Calculated properties

Sc5Si6 (Cmmm) / r²SCAN+rVV10 / calculated band gap: 0.00 eV